DFT results

We ran DFT (r2SCAN) on orthorhombic Sr2CuSn3 (Fmmm, no. 69) and found that its states at the Fermi level is 0.20 per eV per atom. We ran hybrid DFT (HSE06) on orthorhombic GeVTe4 (Cmc21, no. 36) and found that its calculated band gap is 0.70 eV. When Sr2TbPaS6 (P21/c) is calculated with r2SCAN+rVV10, the electron mass (along a) is 38 m_e. We ran DFT (r2SCAN) on CaY2Ag3 (P-3m1) and found that its energy of formation is -0.30 eV/atom.